Computed values

| Compound | Space group | System | expt. | Functional | Remark | Result |
|---|---|---|---|---|---|---|
| Ca4SnGeS6 | C2/m | - | - | PBEsol | - | frequency of the lowest Γ-point optical mode (negative values denote imaginary frequencies) -91.81 1/cm |
| tetragonal Y-Lu-Bi compound YLuBi | P4/nmm | - | - | PET-OMAD-S (machine-learned potential) | - | frequency of the lowest Γ-point optical mode (negative values denote imaginary frequencies) 49.11 1/cm |
| tetragonal Y-Pd-Sn compound YPdSn2 | P4/nmm | - | - | PET-OMat-S (machine-learned potential) | - | frequency of the lowest Γ-point optical mode (negative values denote imaginary frequencies) 49.06 1/cm |
| tetragonal Ir-Ag-Ni-Al compound IrAgNi2Al4 | I4mm | - | - | PET-OMat-S (machine-learned potential) | - | frequency of the lowest Γ-point optical mode (negative values denote imaginary frequencies) 96.86 1/cm |
| orthorhombic ordered Zr0.75Ti0.25Se2 | Cmmm | - | - | BEEF-vdW | - | frequency of the lowest Γ-point optical mode (negative values denote imaginary frequencies) -69.85 1/cm |
| Th4N2Sb2SO | C222 | - | - | MACE-MPA-0 (machine-learned potential) | - | frequency of the lowest Γ-point optical mode (negative values denote imaginary frequencies) 38.64 1/cm |
| tetragonal CaTiO3 | I4/mcm | +0.75% uniaxial strain along [110] | - | PBEsol | - | frequency of the lowest Γ-point optical mode (negative values denote imaginary frequencies) -111.1 1/cm |
| monoclinic zirconium cobalt platinum silicide Zr2CoPtSi2 | C2/m | - | - | PET-OMat-S (machine-learned potential) | - | frequency of the lowest Γ-point optical mode (negative values denote imaginary frequencies) 119.2 1/cm |
| rhombohedral Hf3Te2Se | R32 | - | - | LDA | - | frequency of the lowest Γ-point optical mode (negative values denote imaginary frequencies) 92.95 1/cm |
| cinnabar-type HgSe | - | at 0.5 GPa | - | rev-vdW-DF2 | - | frequency of the lowest Γ-point optical mode (negative values denote imaginary frequencies) 29.80 1/cm |
| Hf2ReCo3 | P63/mmc | - | - | PET-OMat-S (machine-learned potential) | - | frequency of the lowest Γ-point optical mode (negative values denote imaginary frequencies) 59.80 1/cm |
| α-UH2O4 | - | +1% biaxial strain in the (100) plane | unstrained UH2O4 (β, Pbca): refractive index 1.735 (at 589 nm, least principal value) | PBEsol | - | frequency of the lowest Γ-point optical mode (negative values denote imaginary frequencies) 54.36 1/cm; mean high-frequency relative permittivity 4.305; n∞ (orientational average) 2.075 |
| tetragonal magnesium molybdenum oxide MgMoO4 | I41/a | - | - | r2SCAN | - | frequency of the lowest Γ-point optical mode (negative values denote imaginary frequencies) 96.54 1/cm |
| hexagonal Ni-Au-Pd-Al compound NiAuPd3Al | P-6m2 | - | - | PET-OMat-S (machine-learned potential) | - | frequency of the lowest Γ-point optical mode (negative values denote imaginary frequencies) -66.84 1/cm |
| rhombohedral potassium technetium chloride KTcCl6 | R-3m | - | - | PET-MAD-S 1.6 (machine-learned potential) | - | frequency of the lowest Γ-point optical mode (negative values denote imaginary frequencies) -42.33 1/cm |
| triclinic C26H18Se2 | P-1 | at 2 GPa | - | rVV10 | - | frequency of the lowest Γ-point optical mode (negative values denote imaginary frequencies) 42.42 1/cm |
| Au3PS4 | I-42m | - | - | PBEsol | - | frequency of the lowest Γ-point optical mode (negative values denote imaginary frequencies) -36.63 1/cm |
| tetragonal W-Cu-Zn compound WCu2Zn | P4/mmm | - | - | r2SCAN | - | frequency of the lowest Γ-point optical mode (negative values denote imaginary frequencies) 115.9 1/cm |
| hexagonal CsHF2 | P63/mmc | - | - | Hartree-Fock | - | frequency of the lowest Γ-point optical mode (negative values denote imaginary frequencies) -111.7 1/cm |
| monoclinic C10F8 | P21/c | - | - | HSE06+D3(BJ) | - | frequency of the lowest Γ-point optical mode (negative values denote imaginary frequencies) 19.12 1/cm |
| monoclinic hafnium indium telluride Hf2InTe4 | P2/m | - | - | PBEsol | - | frequency of the lowest Γ-point optical mode (negative values denote imaginary frequencies) 40.80 1/cm |
| cubic magnesium selenide MgSe2 | Pa-3 | on the lattice of MgTe2 | - | PBEsol | - | frequency of the lowest Γ-point optical mode (negative values denote imaginary frequencies) 61.68 1/cm; mean high-frequency relative permittivity 7.074; n∞ (orientational average) 2.660; linear birefringence (e-ray index minus o-ray index) 0.000 |
| cubic thallium molybdenum sulfide Tl4MoS4 | P-43m | - | - | r2SCAN | doubtful | frequency of the lowest Γ-point optical mode (negative values denote imaginary frequencies) 15.75 1/cm |
| MnFe3B4 | Pmm2 | - | - | PET-OMat-S (machine-learned potential) | - | frequency of the lowest Γ-point optical mode (negative values denote imaginary frequencies) 185.7 1/cm |
| cubic SeF6 | Im-3m | at 6 GPa | - | r2SCAN+D3(BJ) | - | frequency of the lowest Γ-point optical mode (negative values denote imaginary frequencies) -104.5 1/cm |
| Pb5S2SeTe2 | R-3m | - | - | PET-MAD-S 1.6 (machine-learned potential) | - | frequency of the lowest Γ-point optical mode (negative values denote imaginary frequencies) 24.70 1/cm |
| tetragonal BaSr2CaMg4Co4Cd8 | I4/mmm | - | - | PBEsol | - | frequency of the lowest Γ-point optical mode (negative values denote imaginary frequencies) -29.08 1/cm |
| Hf2Se3 | C2/m | - | - | SevenNet-0 (machine-learned potential) | - | frequency of the lowest Γ-point optical mode (negative values denote imaginary frequencies) 21.03 1/cm |
| tetragonal Cr-Rh-Ag compound CrRh6Ag | P4/mmm | - | - | PBEsol | - | frequency of the lowest Γ-point optical mode (negative values denote imaginary frequencies) 94.29 1/cm |
| rhombohedral SrGeH6 | R-3m | - | - | PET-MAD-S 1.6 (machine-learned potential) | - | frequency of the lowest Γ-point optical mode (negative values denote imaginary frequencies) -241.4 1/cm |
| tetragonal molybdenum nickel silicide MoNi5Si6 | P4mm | - | - | PBEsol | - | frequency of the lowest Γ-point optical mode (negative values denote imaginary frequencies) 92.24 1/cm |
| trigonal Bi2SiN2O2 | P-3m1 | - | - | MACE-MPA-0 (machine-learned potential) | - | frequency of the lowest Γ-point optical mode (negative values denote imaginary frequencies) 53.28 1/cm |